Simulation summary

amorphous InGaZnO4 generated with a cooling rate of 270 K/ps, O atom (bonded to 1 In and 3 Zn; 3.61 Å from the defect) at interstitial H (charge -1; as a hydroxyl; nearest metals In at 2.5 Å, In at 2.5 Å, In at 2.8 Å, Zn at 2.8 Å and In at 3.0 Å) by DFT (r2SCAN) (remark: such values missed their lab check; a learned potential made the glass; metals trap two of the electrons, and in HSE06 such forms are almost never as stable as charge +1) → ¹⁷O quadrupole coupling C_Q (eQV_zz/h) 1.42 MHz, quadrupolar asymmetry 0.57